First-principles data

L12 ZrAl3, Zr_Al⁰ center, supercell size: 32 atoms
functional: DFT-LDA
electronic density of states near the Fermi level (within about 0.4 eV): 0.424 states/eV per atom

tungsten molybdenum chromium carbide (WMo3CrC5) [Amm2], Cu_Cr center, site fraction 1/5
functional: HSE06 hybrid DFT
electronic density of states near the Fermi level (within about 0.4 eV): 0.188 states/eV per atom

LaPtIn3 intermetallic [I4mm]
functional: BEEF-vdW
electronic density of states near the Fermi level (within about 0.4 eV): 0.496 states/eV per atom

LaPt4Zn intermetallic [F-43m], N_i⁰ center, supercell size: 24 atoms
functional: r2SCAN meta-GGA
electronic density of states near the Fermi level (within about 0.4 eV): 0.405 states/eV per atom

Au5Ag2 intermetallic [P-1], Au_Ag⁰ center, supercell size: 28 atoms
functional: HSE06 hybrid DFT
electronic density of states near the Fermi level (within about 0.4 eV): 0.230 states/eV per atom

Ca3Au4Sn intermetallic [R-3m], V_Ca⁰ center (14-fold site), supercell size: 32 atoms
functional: r2SCAN meta-GGA
electronic density of states near the Fermi level (within about 0.4 eV): 0.339 states/eV per atom

La4Pt intermetallic [I4/m], La_i⁰ center, supercell size: 25 atoms
functional: r2SCAN meta-GGA
electronic density of states near the Fermi level (within about 0.4 eV): 1.148 states/eV per atom

Hf4Ti3C2N5 [R3m], P_N center (site 2 of 5), 20% P doping
functional: DFT-LDA
electronic density of states near the Fermi level (within about 0.4 eV): 0.330 states/eV per atom